LAK on r2SCAN geometries gives a Zn atom (bonded to 4 O; 3.54 Å from the defect) at an O vacancy holding one H (charge +1; as H on metal; the missing O was bonded to 2 In and 1 Zn; nearest metals In at 2.0 Å, Zn at 2.1 Å, In at 2.2 Å, In at 3.1 Å and Zn at 3.7 Å) in non-crystalline In-Zn oxide of metal composition In:Zn = 1:1 (remark: such values missed their lab check; a learned potential made the glass) a ⁶⁷Zn quadrupole coupling constant (C_Q) of 18.7 MHz.

DFT-HSE06 gives an O vacancy near the interface of amorphous SiO2 on amorphous InGaZnO4 (model 2) (0.5 Å into the amorphous InGaZnO4 from interface 2, total charge 0, reaction: among the atoms of the O vacancy + H2, a step that breaks In-Si, Zn-O and H-H and forms In-O, In-O, In-O, In-H, Zn-O, Zn-O and Si-H) (remark: one path at one site in one model; a more direct path may be much lower; not checked against measurements) a ΔETS vs. neutral site + H₂(g) of 1.66 eV.

rev-vdW-DF2 on r2SCAN+rVV10 geometries gives one He atom in SiO₂ (amorphous, ordinary density, from bond switching) (one amorphous cell, at its Si11O11 ring bottleneck, nearest atom 2.53 Å from the center in the gas-free matrix, minimum penetrant–matrix distance He–O 2.57 Å) (remark: the same calculation in r2SCAN+rVV10 missed its lab check on average over such films; the glass is a bond-switching model) a permeation energy barrier ΔE_perm (top of the easiest pathway through the glass, with the free gas as zero) of 0.05 eV and a percolation barrier for diffusion through the glass, measured from the deepest site of 0.10 eV.

r2SCAN on r2SCAN+rVV10 geometries predicts that intact adsorbed N2 on bare Rh(111) (coverage 1.01 per nm²) has a work function Φ of the adsorbate/substrate system of 5.18 eV.

DFT-PBEsol predicts that the Ti vacancy on Al-terminated L10 TiAl(111) (unreconstructed surface, lowest-energy termination) (remark: not checked against measurements; its lowest form is 2 × Al vacancy plus Al on Ti's site plus Al adatom; uses lower magnetic states in which it wasn't relaxed; this ideal face wouldn't be stable in equilibrium) has an effective energy of formation at 300 °C with respect to the bulk stoichiometric crystal of -0.02 eV.

rev-vdW-DF2//r2SCAN+rVV10 gives the reaction O-H* + HfCl4 → O-HfCl3* + HCl at a full inhibitor layer of pyrrole (bound by pyrrole + OH* → C4H4N* + H2O; 3.3 per nm²) on amorphous HfO2 with 6.7 OH per nm² (1.19 nm² cell) (remark: not checked against measurements; from a constrained structure, not a true saddle; one patch of a glass that a learned potential made; the true top may be higher) a saddle-point energy relative to the isolated reactants of 0.36 eV, an Ea from the adsorbed state of 1.16 eV and a shift of the transition-state energy by the inhibitor, inhibited less uninhibited surface, each at its best site of 1.68 eV.

RPBE//r2SCAN+rVV10 gives the reaction Zn(NH3)2* + 2 F* → Zn vacancy + ZnF2(NH3)2(g) at a top Zn atom (originally bonded to 4 F and 1 O) on surface-fluorinated wurtzite ZnO(101̄0), θ(F) = 11.9 nm⁻² (1.34 nm² slab cell) (remark: not checked against measurements; the surface is metastable, as it has a lower form) an energy to desorb the etch product of 1.16 eV.

DD-PBE0 on HSE06 geometries predicts that the Pt–N complex (PtSi–NSi) in diamond cubic Si (charge 0, spin 1/2, about C1 symmetry, nucleus: N with 3 Si at 1.88 Å and 1 Pt at 2.48 Å, part of the defect, 2.48 Å from the atom with the most spin) (remark: this charge is never the stable one) has an isotropic part of the nitrogen-14 hyperfine tensor of -0.12 MHz, a nitrogen-14 anisotropic hyperfine parameter (A∥ − a)/2 of 0.91 MHz, a ¹⁴N quadrupole coupling constant e²qQ/h of -2.02 MHz and a N↑ − N↓ in the atom's Voronoi cell of 0.018 electrons.

transition-state theory on optB88-vdW//r2SCAN+rVV10 predicts that the reaction AlMe3 → AlMe2* + Me* (AlMe3 = trimethylaluminium) on amorphous Al₂O₃ surface with an OH density of 7.2 nm⁻² (A = 1.11 nm², P = 10 Pa) (remark: r2SCAN+rVV10 missed its lab check on sticking probabilities; includes a surface proton's move; one patch of a glass that a learned potential made; other bonds change too; the slab has a lower form; with estimated vibrations) has a log k (base 10, k in s⁻¹) for the surface reaction from the adsorbed state at 250 °C of 6.2.

DFT-r2SCAN predicts that a Ga atom (neighbours O at 1.83, 1.84, 1.85 and 1.86 Å; nearest metal Zn at 2.90 Å) in non-crystalline InGaZnO₄ formed by cooling at 3 kelvin per picosecond (defect-free quenched configuration #7) (remark: not checked against measurements; a learned potential made the glass) has an initial-state chemical shift of the Ga 1s binding energy from its mean in the defect-free film of -0.33 eV.

r2SCAN ΔSCF on r2SCAN+rVV10 geometries predicts that a surface Al atom (bonded to 3 N and 2 F; 1.7 Å below the surface's top heavy atom; one of 3 alike) of AlN (0001) face with adsorbed fluorine (F/top-layer Al atomic ratio = 0.75) (remark: its lab check passed, but had no case like this; the slab has an unscreened polarization field; its calibration, in a metal, may not carry over) has an EB(Al 2p3/2) (E_vac = 0, calibrated to one experimental line) of 81.33 eV.

DFT-r2SCAN predicts that an In atom (bonded to 5 O; 3.68 Å from the defect) at an O vacancy (charge +2; the missing O was bonded to 3 In; nearest metals In at 2.2 Å, In at 2.3 Å, In at 2.3 Å, In at 3.6 Å and In at 3.6 Å) in non-crystalline In-Ga oxide of metal composition In:Ga = 3:1 (remark: not checked against measurements; a learned potential made the glass; without the cell's charged background, about 0.2 eV higher per unit of positive charge; with the core hole its sign may differ) has an initial-state chemical shift of the In 1s binding energy from its mean in the defect-free film of 0.14 eV and a change in the atom's initial-state In 1s binding energy on introducing the defect of 0.36 eV.